{"compound": "rhombohedral AcBaAsTe", "space_group": "R3m, no. 160", "method": "r2SCAN+rVV10", "electron mass (in the ab plane) [m_e]": 0.35, "electron mass (along c) [m_e]": 0.36}
{"compound": "rhombohedral MgRb₄Cl₆", "space_group": "R3̄c, no. 167", "method": "r2SCAN+rVV10", "electron mass (in the ab plane) [m_e]": 0.46, "electron mass (along c) [m_e]": 0.43}